{"compound": "Y2SiS", "space_group": "I41/amd, No. 141", "method": "r2SCAN+rVV10", "theoretical Eg [eV]": 0.00}
{"compound": "Ta4MoFe", "space_group": "P4/mmm", "system": "(103) surface", "method": "DFT (r2SCAN)", "work function [eV]": 4.69}
{"compound": "Sr3Zr2O7", "space_group": "Ccce, No. 68", "method": "G0W0@r2SCAN (with r2SCAN's spin-orbit coupling added)", "minimum vertical band gap from one-shot GW with spin-orbit coupling [eV]": 6.12, "theoretical energy difference between the lowest direct and fundamental quasiparticle gaps (G₀W₀ including spin–orbit coupling) [eV]": 0.04}
{"compound": "MgCrAs", "space_group": "Amm2, No. 38", "method": "r2SCAN+DMFT at 600 K with a fixed double counting, paramagnetic", "paramagnetic DMFT band gap [eV]": 0.0, "DMFT local moment μ_loc (instantaneous) [μ_B]": 4.288, "DMFT local moment m_loc on long timescales [μ_B]": 4.19}